Calculated properties

rearranged form of bare monoclinic HfO2(001), then modified (added HCl: 0.9 per nm²), recoil ejection of Hf from the surface, outward kick perpendicular to the surface on the Hf atom (5 Hf-O plus 1 Hf-Cl surface bonds, 1.97 Å below the top atom), 1.06 nm² supercell at 0 K by r2SCAN+rVV10 on r2SCAN geometries (remark: not checked against measurements) -> single-point removal energy of neutral Hf with no geometry optimization 24.56 eV
initially bare Mo(110), then modified (added S: 1.2 per nm²), recoil ejection of Mo from the surface, kick along the outward normal to the Mo atom, which has 10 Mo-Mo and 1 Mo-S bonds to the surface and lies 1.66 Å below the highest atom, 0.84 nm² cell at 0 K by RPBE on r2SCAN geometries (remark: the same calculation in r2SCAN missed its lab check on differences between elements' cohesive energies) -> single-point removal energy of neutral Mo with no geometry optimization 7.05 eV
surface obtained by adding 8.9 F atoms per nm² to bare Al(110), recoil ejection of AlF from the surface, kick along the outward normal to the group AlF as a whole, which has 4 Al-F and 1 Al-Al bonds to the surface and whose Al lies 1.43 Å below the highest atom, 0.90 nm² cell at 0 K by DFT-r2SCAN (remark: this method missed its lab check on differences between elements' cohesive energies) -> neutral AlF removal energy at frozen geometry 8.36 eV